Calculated properties

[r2SCAN+rVV10//rev-vdW-DF2] SiH2CH3 adsorbed on Si-terminated Mo5Si3(110) (remark: the same calculation in rev-vdW-DF2 missed its lab check): E_form (ref. CH4(g), SiH4(g), H2(g)) = -1.21 eV
[optB88-vdW//rev-vdW-DF2] Ti(CH3CH(CH3)OH)(CH3CH(CH3)O)3N adsorbed on N/Ti-terminated TiN(100) (remark: the same calculation in rev-vdW-DF2 missed its lab check): E_f [Ti(s)/CH4(g)/H2O(g)/NH3(g)/H2(g) references] = 0.48 eV
[r2SCAN+rVV10//rev-vdW-DF2] HCO adsorbed on Mo(321) (remark: the same calculation in rev-vdW-DF2 missed its lab check): E_form (ref. CH4(g), H2O(g), H2(g)) = 0.21 eV
[r2SCAN] near-interfacial H_i defect in an a-Al2O3/a-InGaZn4O7 stack, 2.2 Å inside a-InGaZn4O7 from interface 1, coordinated by 1 O (q = +1) or 2 Ga (q = -1), EF = EV of a-InGaZn4O7, H2 molecule reference (remark: one site in one model; not checked against measurements): formation energy, charge state +1 = -1.92 eV, formation energy, charge state 0 = 2.37 eV, formation energy, charge state -1 = 3.28 eV
[r2SCAN+rVV10//rev-vdW-DF2] SiCl2SiCl3(ads) on NiSi2(111) with Si termination (remark: the same calculation in rev-vdW-DF2 missed its lab check): E_form (ref. HCl(g), SiH4(g), H2(g)) = -5.18 eV
[DD-PBE0] N2_i molecule in a-In-Ga-Zn-O at an In:Ga:Zn atomic ratio of 3:2:1, at a site next to a void, relaxing in charge state 0 to molecular N2 with one N not bonded to any metal and the other bonded to In at 2.49 Å, Fermi level at the CBM, relative to N2 gas (remark: a learned potential made the glass; not checked against measurements; without dispersion; one site in one model): formation energy of the defect in the 0 charge state = 1.93 eV
[optB88-vdW//rev-vdW-DF2] RuCl2(CO)2 adsorbed on Ru(0001) with an O precoverage of 9.8 nm⁻², in-plane cell area 1.02 nm² (remark: the same calculation in rev-vdW-DF2 missed its lab check on clean surfaces): E_f [Ru(s)/CH4(g)/H2O(g)/HCl(g)/H2(g) references] = 1.91 eV, adsorption energy difference from the bare surface (positive if weaker) = 2.34 eV
[HISS] F on O's site in amorphous In-Ga-Zn oxide (In:Ga:Zn = 1:2:1), at an O site originally bonded to Ga at 1.83 Å, In at 2.06 Å, Zn at 2.19 Å, Fermi level at the conduction band minimum, against ½F2 and ½O2 (remark: a learned potential made the glass; not checked against measurements; one site in one model; may include the glass's own relaxation; includes a lasting rearrangement of the glass): formation energy of the defect in the -1 charge state = -0.13 eV
[RPBE//rev-vdW-DF2] atomic O adsorbed on Ni-terminated δ-Ni2Si(100) (axes b < a < c) (remark: the same calculation in rev-vdW-DF2 missed its lab check): ΔE_form (ref. H2O(g) and H2(g)) = 0.05 eV
[optB88-vdW//rev-vdW-DF2] AlBrI3(ads) on Al3Ta(110) with Al termination (remark: the same calculation in rev-vdW-DF2 missed its lab check; a bond is so stretched that an adsorbate may be little more than its pieces; some starts fell apart, so it may be short-lived): formation energy (reference phases: Al(s), HBr(g), HI(g), H2(g)) = -6.74 eV
[r2SCAN+rVV10//rev-vdW-DF2] SiH3SiH2 adsorbed on the (111) face of NiSi terminated by both nickel and silicon and already bearing 2.6 silicon adatoms per square nanometer, in-plane cell area 1.16 nm² (remark: the same calculation in rev-vdW-DF2 missed its lab check on clean surfaces): ΔE_form (ref. SiH4(g) and H2(g)) = -0.76 eV, adsorption energy difference from the bare surface (positive if weaker) = 0.31 eV
[HSE06 (relaxed in HSE06)] substitutional H on an O site in amorphous indium zinc oxide (In/Zn = 2/1), mean over sites, Fermi level at the conduction band minimum, against ½O2 and ½H2 (remark: a learned potential made the glass; not checked against measurements): formation energy of the defect in the +1 charge state = 2.45 eV